HSE06 hybrid DFT predicts that the gallium–scandium complex (Ga_Mg–Sc_Mg) in magnesium oxide [Fm-3m] (ground-state configuration in each charge state) (remark: not checked against measurements) has a defect relaxation volume in charge state -1 at EF = E_VBM of 19.3 Å3 and a relaxation volume in charge state -1 with the Fermi level at the conduction band minimum of 8.9 Å3.
transition-state theory on RPBE with PBEsol's prefactor gives an isolated Bi adatom at the A-type step (square microfacet) of Pd(111) (remark: the same calculation in r2SCAN+rVV10 missed its lab check on barriers; the slab's magnetism may be an artefact) a rate constant k(25 °C) per path for descent of the step by hopping of 1.2 s⁻¹, a rate constant k(100 °C) per path for descent of the step by hopping of 320 s⁻¹, a rate constant k(250 °C) per path for descent of the step by hopping of 190000 s⁻¹ and a rate constant k(400 °C) per path for descent of the step by hopping of 6.4e+06 s⁻¹.
r2SCAN meta-GGA predicts that O diffusion in fcc Ir along the Σ3 (111) symmetric tilt grain boundary with tilt axis [1-10] (remark: this method missed its lab check) has a ΔE_sub of O relative to the most stable O state there of 0.00 eV and an E(O_i) − E(most stable O state there) of 0.36 eV.
HSE06 hybrid DFT gives Au on Sn's site in rutile SnO2 [P42/mnm] (charge -1, spin 1, about D2h symmetry, nucleus: Sn with 6 O at 2.02 to 2.08 Å, 3.2 Å from the atom with the most spin, mean of 2 alike) (remark: the ground state is unsure; the isotropic part lacks core polarization) an isotropic component of the tin-119 hyperfine tensor of 80.5 MHz and an anisotropic part (A∥ − a)/2 of the ¹¹⁹Sn hyperfine interaction of -3.70 MHz.